DFT results

At the GGA-PBEsol level, YSc₄N₅ (space group C2/m) (remark: without LO-TO splitting) shows a highest Γ-point phonon frequency of 614 1/cm.

At the GGA-PBEsol level, Fe₃Si(110) surface (space group Fm3̄m) (3.9 Å thin film) shows an average nearest-neighbor distance of 2.384 Å, a separation of the film's two opposite outermost atomic planes of 2.225 Å and a shortest interatomic distance of 2.381 Å.

At the AM05 level, a neutral Si monovacancy (V_Si) (site 9 of 10) in GeCSi₁₀ (space group P1) (36-atom cell, μi = μi(pure element)) (remark: doubtful: it includes the strain energy of another functional's geometry) shows an E_form of 3.07 eV.

At the GGA-PBEsol level, a neutral O monovacancy (V_O) (site 1 of 2) in YSi₂TaO₈ (space group I4̄) (24-atom cell, μi = μi(pure element)) shows an E_form of 5.63 eV.